Compound  Space group  Case  Functional  Remark  Result
Ga-substituted Al0.67Sc0.33N in the rocksalt structure (Ga cation-site fraction 33.3%)  -  zero stress, one Sc16Al16Ga16N48 special quasirandom structure (SQS)  HSE06 on r2SCAN+rVV10 geometries  this method missed its lab check  computed bandgap (counting any defect levels) 2.82 eV
reaction O2* → 2 O* on Ru(0001) precovered with 1.3 dmbd per nm²  -  1.59 nm² cell, dmbd: 2,3-dimethylbutadiene  harmonic transition-state theory on optB88-vdW//rev-vdW-DF2  the same calculation in rev-vdW-DF2 missed its lab check on clean surfaces' barriers  log10 of the site-normalized backward rate constant in s⁻¹ at unit coverages, 300 °C -20.2
nitrogen vacancy (V_N) in the vicinity of the Al2O3/GaN(0001) interface  -  4.1 Å into the GaN from interface 1, the Ga face, (0001), of GaN against Al2O3, total charge +2, reaction: H in the N vacancy → the vacancy + H on a nearby anion  HISS  one path at one site in one model; not checked against measurements  activation barrier in the forward direction 2.60 eV
addition MoOCl4(g) + HI(g) → Mo(OH)Cl4I(g)  -  -  ωB97X-D3(BJ)  -  reaction entropy change ΔS at 298 K and a pressure of 1 bar -135.4 J/(mol K); ΔZPE_rxn 14.3 kJ/mol
lone aluminum adatom on suspended monolayer 1H-MoTe2 with one oxygen dopant replacing an Te atom of the upper face  -  adsorbed state for incidence from below  r2SCAN+rVV10  -  Bader charge of Al 0.75 e; Hirshfeld spin moment of Al 0.01 Bohr magnetons; total magnetization 1 Bohr magnetons; r_min(Al–Te) 2.86 angstrom
H/Si(110) (1 ML, one H on each top Si)  -  surface Si atom (bonded to H and 3 Si; 2.0 Å below the adsorbate-free surface's top heavy atom) beside reacted F2 (split into 2 × F (on Si)), 0.80 nm⁻² coverage  PBEsol ΔSCF on r2SCAN+rVV10 geometries  other products may be lower  Si 2p3/2 core-electron binding energy (CEBE) from the adsorbate-free substrate's vacuum level on a scale anchored to one measured line 104.16 eV; E_B(Si 2p3/2) − E_B(substrate Si 2p3/2) 0.14 eV
clean monoclinic HfO2(-111) surface  -  surface Hf atom (bonded to 5 O, and to 2 F of the adsorbate; 1.3 Å below the adsorbate-free surface's top heavy atom) beside reacted ClF3 (split into ClF (on O) and 2 × F (on Hf)), 0.76 nm⁻² coverage  r2SCAN ΔSCF on r2SCAN+rVV10 geometries  its lab check passed, but had no case like this; other products may be lower; less sure for a transition metal in a compound  E_B(Hf 4f7/2) − E_B(substrate Hf 4f7/2) 0.28 eV; Hf 4f7/2 CLS in the initial-state approximation, relative to the substrate peak 0.04 eV; final-state relaxation term in BE(Hf 4f7/2) − BE(substrate Hf 4f7/2) 0.24 eV
monoclinic HfZrO4  Pc, #7  nearest-neighbor Va_O–N_O pair, polar orthorhombic phase, Hf and Zr in alternate (001) planes, charge +3, on the O site with 2 Hf at 2.04 to 2.14 Å and 1 Zr at 2.17 Å and the O site with 2 Zr at 2.03 to 2.16 Å and 1 Hf at 2.13 Å, atom: O with 1 N at 1.51 Å, 1 Hf at 2.15 Å and 2 Zr at 2.18 to 2.23 Å, 1.5 Å from the defect  DFT-r2SCAN  -  ground-state Bader charge of O -0.95 e; O Bader charge variation ΔQ with respect to the perfect lattice 0.37 e
reduced-density amorphous SiO2  -  one Cl2 molecule, bottleneck of one cell, ring = 8 Si + 8 O, d(bottleneck center–nearest atom) = 2.86 Å in the unperturbed host, guest–host d_min = 2.93 Å for Cl···O  r2SCAN on r2SCAN+rVV10 geometries  not checked against measurements; the glass is a bond-switching model  permeation activation energy E_P (maximum along the most favorable pathway through the glass, measured from the free gas) 0.18 eV; overall diffusion barrier along the optimal minimum-energy path (MEP) through the glass, referenced to the lowest-energy site 0.38 eV
adsorbed N atom on CH-precovered Ir(111), CH precoverage 7.8 × 10¹⁴ cm⁻²  -  A = 1.03 nm²  rev-vdW-DF2  -  net adsorbate charge (Bader partitioning of the electron density) -0.71 e; change in surface work function after adsorption 0.08 eV; maximum harmonic vibrational wavenumber of the adsorbate 595 cm^-1
the gas-phase dissociative electron attachment e⁻ + WO2Et2 → W(O)Et2 + O⁻  -  -  PBE0-D3(BJ)//ωB97X-D3(BJ)  not checked against measurements; a ground state's spin is unsure  thermodynamic threshold energy at 0 K 6.19 eV
gaseous BrNO  -  name: nitrosyl bromide  binary-encounter-Bethe (BEB) theory on Hartree-Fock orbitals with an ωB97M-V threshold  not checked against measurements  total electron ionization (EI) cross-section maximum 6.76 Å²; electron impact energy at maximum σ_ion 74 eV
pristine Cu(111)  -  reaction [C4H9S]* + Ru(tmm)(CO)3 → [C4H9S]Ru(tmm)(CO)2* + CO (Ru(tmm)(CO)3 = tricarbonyl(trimethylenemethane)ruthenium) at a full inhibitor layer of butanethiol (bound by BuSH → C4H9S* + ½ H2; 6.1 per nm²), 1.48 nm² supercell, gas pressure 10 Pa  transition-state theory on r2SCAN+rVV10  not checked against measurements; from a constrained structure, not a true saddle; with estimated vibrations  log10 of the attempt frequency for reaction from the adsorbed state in s⁻¹ at 250 °C 13.0; decadic logarithm of the rate coefficient in s⁻¹ for reaction out of the adsorbed state at 250 °C -59.1
bare Ru(0001) vs. a-HfO2 (6.7 OH/nm²)  -  initial uptake of tetrakis(dimethylamido)hafnium after the inhibitor bis(dimethylamino)dimethylsilane (100 Pa; a full layer wherever it stays), at 10 Pa precursor  transition-state theory on r2SCAN+rVV10 (no better than guessing on published processes)  this method missed its lab check on sticking probabilities; first steps on ideal surfaces, not a film's selectivity; one patch of a glass that a learned potential made; the limits are for a further step that takes 1 s or no time; this approach missed its lab check on selectivity; uptake on HfO2 is rough; uptake on Ru(0001) may be too high  lower estimate of log10 of the relative uptake rate, Ru(0001) vs. HfO2, at T = 150 °C -4.3; lower estimate of log10 of the relative uptake rate, Ru(0001) vs. HfO2, at T = 250 °C -3.4; lower estimate of log10 of the relative uptake rate, Ru(0001) vs. HfO2, at T = 350 °C -2.7; upper bound for the uptake rate on Ru(0001) relative to that on HfO2, as log10, at 150 °C 0.8; upper bound for the uptake rate on Ru(0001) relative to that on HfO2, as log10, at 250 °C 0.9; upper bound for the uptake rate on Ru(0001) relative to that on HfO2, as log10, at 350 °C 0.9
N on O's site in amorphous In-Ga-Zn oxide (In:Ga:Zn = 1:1:4)  -  at an O site originally bonded to Zn at 1.90 Å, Zn at 1.91 Å, In at 2.07 Å  DFT-r2SCAN  a learned potential made the glass; not checked against measurements, and a related check on crystals missed; a single hole may be bound too weakly; one site in one model; may include the glass's own relaxation; includes a lasting rearrangement of the glass  donor ionization energy (+1/0) 1.16 eV; E(+1/0) - E_VBM 0.09 eV
CH2NH* → CH2* + NH* on Ru/Si-terminated RuSi(110) with the CsCl structure  -  -  RPBE//rev-vdW-DF2  not checked against measurements  Δ_rE for separately adsorbed species 0.26 eV
cubic ZrN  Fm-3m, #225  Cl_i defect, Cl on the N site with the host atom pushed off it, p(Cl2) = 1 bar, assuming no compound formation  r2SCAN+rVV10 on rescaled r2SCAN geometries  not checked against measurements; the small cell strains the interstitial, raising its energy  base-10 logarithm of the solid solubility of chlorine at 100 °C in atoms per matrix atom -89.7; base-10 logarithm of the solid solubility of chlorine at 400 °C in atoms per matrix atom -51.6; base-10 logarithm of the solid solubility of chlorine at 800 °C in atoms per matrix atom -34.0
Ti  P63/mmc  open step along [1-100] on the (0001) surface, unreconstructed, one layer high, from the vicinal (11-24) surface with terraces 2.9 Å wide, mean of two alternating steps  LDA on rescaled PBEsol geometries  such dipoles came out smaller than the few measured ones  step-edge dipole p_step per unit cell along the step (positive if the work function drops) 0.557 D
amorphous Si3N4 with surface densities of 4.3 NH2 and 4.3 NH per nm²  -  WOCl4 adsorbed, supercell area of 1.16 nm²  transition-state theory on optB88-vdW//r2SCAN+rVV10  not checked against measurements; includes a surface proton's move; one patch of a glass that a learned potential made; the slab has a lower form  Arrhenius E_a for molecular desorption at 250 °C 1.88 eV; log10(k_des/s⁻¹) for molecular desorption at 150 °C -3.9; log10(k_des/s⁻¹) for molecular desorption at 250 °C 0.4; log10(k_des/s⁻¹) for molecular desorption at 350 °C 3.3; log10(k_des/s⁻¹) for molecular desorption at 450 °C 5.4
surface reaction Al(N(CH3)2)2I(ads) → Al(N(CH3)2)2(ads) + I(ads) on Al3Ta(110) with Al termination  -  -  r2SCAN+rVV10//rev-vdW-DF2  the same calculation in rev-vdW-DF2 missed its lab check; the top lies below the separated reactants or products  activation barrier relative to the adsorbed reactant 0.53 eV; E_TS − E(gas-phase reactant) -2.88 eV
low-density a-InGaZnO4 (4.75 g/cm³) with interstitial F  -  E_F at the CBM, referenced to ½F2  HSE06 (relaxed in HSE06)  a learned potential made the glass; not checked against measurements  std. dev. of formation energy over sites, q = -1 0.23 eV
4H-SiC  P63mc, #186  nearest-neighbor Va_C–O_C pair, polytype: 4H, defect charge: +1, total spin: 1/2, sites: hexagonal C and quasi-cubic C, approx. defect point group: Cs  DFT-HSE06  -  total spin population on the C atoms 0.34 electrons; total spin population on the O atoms 0.00 electrons; total spin population on the Si atoms 0.66 electrons
gaseous BMe(NMe2)2  -  name: bis(dimethylamino)(methyl)borane  ωB97X-D3(BJ)  -  Hirshfeld charge of the boron atom 0.18 e; Hirshfeld partial charge on the methyl (Me) ligand -0.09 e; q_Hirshfeld per NMe2 ligand -0.05 e
gas-phase reaction cyclo[CH2CH2CH2CHCH] → cyclo[CH2CHCH2CHCH] + H  -  -  a collision-limit estimate on ωB97M(2)//PBE0-D3(BJ) with Lindemann falloff  not checked against measurements  lg(k_upper / s⁻¹) at 300 °C, 100 Pa of N2 -20.2
the fourth transition state in the aqueous cleavage of the Si-O bond of Si(OH)3-OGa(OH)2(H2O) (a cluster model of a silicate of Ga) by water (helped by H3PO4)  -  3 further explicit waters, etchant at 1 mol/L, associative path; at this point: Si-O breaks  ωB97M-V/SMD//B3LYP-D4  -  Si–O(leaving group) Wiberg bond index 0.21; intrinsic atomic orbital (IAO) charge on the Si center 1.91 e; leaving O atom charge (IAO) -0.85 e
Mo(110) with adsorbed HI and no other surface species or termination layer  -  coverage 0.89 per nm², reacted: split into I (on Mo) and H (on Mo), 1 I-H bond opened  vdW-DF2  the same calculation in r2SCAN+rVV10 missed its lab check; other products may be lower  E_ads for reactive adsorption from the gas phase (negative if exothermic) -2.75 eV
Pca2₁ HfO2 with 6.25% Ce on the cation sites  -  +3% biaxially strained (111) film, disorder represented by a single Hf30Ce2O64 SQS, concerted polarization flip along the tetragonal pathway  DFT-r2SCAN  the same calculation in r2SCAN+rVV10 missed its lab check; the tetragonal structure is distorted; real films switch at far lower fields  homogeneous-switching coercive field from the path's steepest slope, forward 11.0 MV/cm; intrinsic coercive field from max. dE/dP along the path, backward switching 21.6 MV/cm
O vacancy holding one H in amorphous In-Ga oxide (In:Ga = 2:1)  -  site average, E_F at the conduction-band edge, referenced to ½O2 and ½H2  HSE06 (relaxed in HSE06)  a learned potential made the glass; not checked against measurements  charged-state formation energy (q = +1) 2.92 eV
nitrided 4H-SiC(11-20)/SiO2 stack  -  C atom (bonded to 3 Si at 1.79 to 1.80 Å; 0.0 Å from the defect's centre; 0.7 Å into the 4H-SiC from the interface) at a C dangling bond (backed by three Si) (charge -1; 0.7 Å into the 4H-SiC from the interface) in a stack  PBEsol ΔSCF on HSE06 geometries  atoms' shifts narrowly missed their lab check; one small model of the interface  C 1s binding energy shift with respect to the average in the interior of defect-free 4H-SiC -1.89 eV; initial-state contribution to the C 1s core-level shift relative to the mean line position inside defect-free 4H-SiC -1.91 eV; total minus initial-state C 1s core-level shift, both referenced to the mean line inside defect-free 4H-SiC 0.02 eV
bare W(100)  -  one impact of a neutral 15 eV He atom, incident along the normal, on a line that passes 0.70 Å from W at the top and 1.57 Å from W 1.5 Å below the top, slab at 0 K  r2SCAN molecular dynamics  not checked against measurements; one trajectory, not a mean  N_broken (slab bonds, final) 0.00
orthorhombic Si2N2O  Cmc21, #36  nearest-neighbor Va_N–C_N pair, charge -1, spin 1/2, about C1 symmetry, nucleus: C with 3 Si at 1.76 Å, part of the defect, 3.06 Å from the atom with the most spin  DFT-HSE06  -  ¹³C isotropic hyperfine parameter a_iso -3.91 MHz; dipolar ¹³C hyperfine coupling constant T (A∥ = a_iso + 2T) -0.52 MHz; Voronoi spin population of the atom -0.004 electrons; s-orbital spin population in the atom's PAW sphere -0.001 electrons; PAW-sphere p spin population of the atom -0.004 electrons
V_OH defect (one H inside an O vacancy) in a-In-Ga-Zn-O with In:Ga:Zn = 4:1:1  -  no. of sampled sites that can trap electrons: 17, Fermi level position: CBM  HISS  a learned potential made the glass; not checked against measurements  sites stable in the +1 charge state, as a share of all sites 100 %